First-principles data

According to r2SCAN meta-GGA, CaVF$_{7}$ in P2$_{1}$/m, monoclinic has a closest V–F contact distance of 1.73 Å and a closest Ca–F contact distance of 2.31 Å.
At the r2SCAN meta-GGA level, TaPd$_{2}$Au in Pmmm, orthorhombic shows a shortest Pd–Pd distance of 2.76 Å, a closest Ta–Pd contact distance of 2.79 Å and a closest Pd–Au contact distance of 2.83 Å.
At the r2SCAN meta-GGA level, SrTbAl$_{3}$O$_{7}$ in Cmm2, orthorhombic shows a closest Al–O contact distance of 1.72 Å, a closest Tb–O contact distance of 2.26 Å and a closest Sr–O contact distance of 2.52 Å.
At the r2SCAN+rVV10 level, Na$_{3}$Sr$_{3}$Sb$_{2}$As in P-62m, hexagonal shows a closest Na–As contact distance of 3.04 Å, a closest Na–Sb contact distance of 3.18 Å and a closest Sr–As contact distance of 3.26 Å.
At the r2SCAN meta-GGA level, Li2NdGdF8 in I-4 shows a closest Li–F contact distance of 1.89 Å, a closest Gd–F contact distance of 2.29 Å and a closest Nd–F contact distance of 2.34 Å.
At the r2SCAN meta-GGA level, Co$_{3}$RhPt$_{4}$ in Pmma, orthorhombic shows a shortest Pt–Pt distance of 2.64 Å, a closest Co–Pt contact distance of 2.65 Å, a closest Co–Rh contact distance of 2.66 Å and a shortest Co–Co distance of 2.67 Å.
At the r2SCAN meta-GGA level, Ca2MnPd3Sb4 in P-4m2 shows a closest Pd–Sb contact distance of 2.62 Å, a closest Mn–Sb contact distance of 2.73 Å and a closest Ca–Sb contact distance of 3.37 Å.
At the r2SCAN meta-GGA level, BaPd$_{5}$Si$_{3}$ in Cmcm, orthorhombic shows a closest Pd–Si contact distance of 2.35 Å and a closest Ba–Si contact distance of 3.43 Å.
At the r2SCAN meta-GGA level, K$_{2}$AcIO$_{6}$ in Fm-3m, cubic shows a closest I–O contact distance of 1.88 Å, a closest Ac–O contact distance of 2.44 Å and a closest K–O contact distance of 3.07 Å.
According to r2SCAN+rVV10, InPuBr$_{5}$ in P-1, triclinic has a closest In–Br contact distance of 2.73 Å and a closest Pu–Br contact distance of 2.79 Å.
At the r2SCAN+U level, NaCrHf$_{2}$F$_{11}$ in P-1, triclinic shows a closest Hf–F contact distance of 1.94 Å, a closest Cr–F contact distance of 1.98 Å and a closest Na–F contact distance of 2.20 Å.
At the r2SCAN+U level, LiAc2MoO6 in P21/c shows a closest Mo–O contact distance of 1.93 Å, a closest Li–O contact distance of 2.10 Å and a closest Ac–O contact distance of 2.51 Å.